Computed values

At the r2SCAN on r2SCAN+rVV10 geometries level, the reaction Si-O + HBr → Si-Br + H-O of one molecule with one Si-O bond in amorphous Si2N2O (at one 1.63 Å bond picked as typical, with the attacked Si bonded to 2 O and 2 N, and the leaving O to 2 Si at an angle of 135° to the bond) (remark: barely checked against measurements; a learned potential made the glass; probably about 0.2 eV too low, to judge by coupled cluster on molecules; the highest of 2 saddles) shows an energy of the activated complex relative to the free gas and the bare glass of 4.05 eV and an activation energy relative to the molecule's lowest-energy state next to the bond of 0.32 eV.